Simulation summary

When Pb4SSe3 [R-3m] is calculated with GGA-PBEsol, the Hill shear modulus is 30.91 GPa, the Young's modulus (Voigt–Reuss–Hill average) is 78.20 GPa, the C11 is 94.86 GPa, the C12 is 28.44 GPa and the C13 is 43.33 GPa.

When Sc2Cu2Al2InSn [Cmmm] is calculated with PET-MAD-S 1.6 (machine-learned potential), the Hill shear modulus is 51.19 GPa, the Young's modulus (Voigt–Reuss–Hill average) is 127.8 GPa, the VRH Poisson's ratio is 0.248, the longitudinal sound speed in the polycrystalline material is 5.093 km s⁻¹, the transverse acoustic velocity v_T in polycrystalline form is 2.947 km s⁻¹ and the Debye temperature from elastic wave velocities is 373.2 K.

When vacancy-ordered double perovskite rubidium hexabromopalladate [Fm-3m, cubic] is calculated with PET-OMat-S+D3(BJ) (machine-learned potential), the Hill shear modulus is 8.22 GPa, the Young's modulus (Voigt–Reuss–Hill average) is 21.29 GPa and the VRH Poisson's ratio is 0.295.

We ran GGA-PBEsol on Li4SnS4 (lithium orthothiostannate) [I-42m, tetragonal] and found that its Hill shear modulus is 11.06 GPa, its Young's modulus (Voigt–Reuss–Hill average) is 28.43 GPa, its C11 is 54.16 GPa, its C12 is 17.42 GPa and its C13 is 17.37 GPa.

When Co7K4O16 [P21, monoclinic] is calculated with r²SCAN, the Hill shear modulus is 31.65 GPa, the Young's modulus (Voigt–Reuss–Hill average) is 83.83 GPa, the largest on-site spin moment is 2.719 μ_B, the VRH Poisson's ratio is 0.324, the longitudinal sound speed in the polycrystalline material is 5.441 km s⁻¹ and the transverse acoustic velocity v_T in polycrystalline form is 2.775 km s⁻¹.

When Co4CdIn3 [P4/mmm] is calculated with PET-OMat-S (machine-learned potential), the Hill shear modulus is 50.43 GPa, the Young's modulus (Voigt–Reuss–Hill average) is 132.5 GPa, the C11 is 153.3 GPa, the C12 is 103.0 GPa, the C13 is 99.66 GPa and the C33 is 156.8 GPa.

When BaGe2PbRh [I4mm, tetragonal] is calculated with SevenNet-l3i5 (machine-learned potential), the Hill shear modulus is 17.36 GPa, the Young's modulus (Voigt–Reuss–Hill average) is 47.80 GPa, the C11 is 98.22 GPa, the C12 is 48.81 GPa, the C13 is 51.70 GPa and the C33 is 83.21 GPa.

We ran MACE-MPA-0 (machine-learned potential) on Al3Co2Fe3 [R3m, rhombohedral] and found that its Hill shear modulus is 102.4 GPa, its Young's modulus (Voigt–Reuss–Hill average) is 258.1 GPa, its C11 is 341.6 GPa, its C12 is 112.7 GPa, its C13 is 86.90 GPa and its C33 is 358.0 GPa.

We ran MACE-MPA-0 (machine-learned potential) on TiWMo2Si2Ge6 [Imm2] and found that its Hill shear modulus is 117.9 GPa, its Young's modulus (Voigt–Reuss–Hill average) is 282.9 GPa, its VRH Poisson's ratio is 0.200, its longitudinal sound speed in the polycrystalline material is 6.106 km s⁻¹, its transverse acoustic velocity v_T in polycrystalline form is 3.740 km s⁻¹ and its Debye temperature from elastic wave velocities is 498.1 K.

We ran MACE-MPA-0 (machine-learned potential) on Mg3Co4Ga [P4/mmm] (on the lattice of Mg3Rh4Ga) and found that its Hill shear modulus is 28.41 GPa, its Young's modulus (Voigt–Reuss–Hill average) is 72.44 GPa, its C11 is 63.83 GPa, its C12 is 42.75 GPa, its C13 is 50.38 GPa and its C33 is 74.43 GPa.

When As2Ni4Sb2Zr3 [I-42m, tetragonal] is calculated with MACE-MPA-0 (machine-learned potential), the Hill shear modulus is 54.50 GPa, the Young's modulus (Voigt–Reuss–Hill average) is 142.1 GPa, the C11 is 195.9 GPa, the C12 is 71.23 GPa, the C13 is 89.03 GPa and the C33 is 198.1 GPa.

When Hg9Li [Pmmm, orthorhombic] (on the lattice of Ag9Li) is calculated with GGA-PBEsol, the Hill shear modulus is 18.00 GPa, the Young's modulus (Voigt–Reuss–Hill average) is 52.61 GPa, the VRH Poisson's ratio is 0.461, the longitudinal sound speed in the polycrystalline material is 3.694 km s⁻¹, the transverse acoustic velocity v_T in polycrystalline form is 0.993 km s⁻¹ and the Debye temperature from elastic wave velocities is 132.5 K.